First-principles data

| crystal | symmetry | system | method | remark | result | observed |
|---|---|---|---|---|---|---|
| trigonal NaLiCd2Al2F12 | P321, trigonal | - | r2SCAN+rVV10 | - | bulk modulus 76 GPa | - |
| rhombohedral LiMgB3C3 | R-3c, rhombohedral | - | DFT-r2SCAN | - | shear modulus 106 GPa; Young's modulus 260 GPa | - |
| CsTa14W2Si16N40 | Amm2 | - | DFT-r2SCAN | - | volume 13.1 Å³ per atom | - |
| monoclinic LuY3Ti4O14 | C2/c, monoclinic | - | DFT-r2SCAN | - | net moment 0.00 μB per atom | - |
| hexagonal DyRhIn | P-62m, hexagonal | (11-21)-oriented surface | DFT-r2SCAN | on the RhIn side of (11−21), nearest to Rh | energy of CH4's fragments side by side in r2SCAN 0.45 eV | - |
| rhombohedral Sb8O9 | R3m, rhombohedral | - | r2SCAN+rVV10 | - | density 5.44 g/cm³; energy above competing phases 109 meV/atom; cohesive energy 3.96 eV/atom | - |
| Ti2Fe4SnSi | P4/mmm | compare: mixture | DFT (LDA) | - | volume in LDA 11.85 Å³ per atom; formation energy in LDA -0.526 eV per atom; largest moment on an atom in LDA 0.00 μB | - |
| Sr9Bi2Te6 | C2/m | - | r2SCAN+rVV10 | - | volume 38.7 Å³ per atom | - |
| Cr2Ta2O11 | R-3m | - | r2SCAN+rVV10 | - | net moment 0.00 μB per atom | - |
| triclinic Na5Li(C2O4)3 | P-1, triclinic | - | DFT-HSE06 | - | computed band gap 4.90 eV | - |
| zincblende BeSe | - | - | r2SCAN+rVV10 | - | density 4.28 g/cm³; energy above competing phases -943 meV/atom; cohesive energy 4.24 eV/atom | density = 4.315 g/cm³ (sphalerite), cohesive energy = 725 kJ/mol, or 3.76 eV per atom (heats of formation) |
| Fe2CoSn | Cmcm | - | DFT-r2SCAN | - | volume 14.1 Å³ per atom | - |